DFT results

Task: estimate the rev-vdW-DF2 result for Mo(111) with adsorbed Mo(CH3NCH2)(N(CH3)2).
Answer: shortest bond between an Mo atom of the adsorbate and an Mo atom of the surface 2.51 Å, minimum adsorbate–surface C–Mo distance 2.43 Å, minimum adsorbate–surface H–Mo distance 2.05 Å, minimum adsorbate–surface N–Mo distance 2.15 Å, molybdenum–carbon bond length in the adsorbate 2.25 Å and carbon–hydrogen bond length in the adsorbate 1.17 Å

Task: estimate the rev-vdW-DF2 result for adsorbed MoO2(HCl)(NH2) on β-phase Mo2N(001) with a mixed Mo–N termination (remark: a bond is so stretched that an adsorbate may be little more than its pieces; some starts fell apart, so it may be short-lived).
Answer: shortest bond between an Mo atom of the adsorbate and an Mo atom of the surface 2.71 Å, minimum adsorbate–surface N–Mo distance 2.18 Å, minimum adsorbate–surface O–Mo distance 2.00 Å, chlorine–hydrogen bond length in the adsorbate 1.33 Å, molybdenum–nitrogen bond length in the adsorbate 2.13 Å and max. N-H bond length (adsorbate) 1.03 Å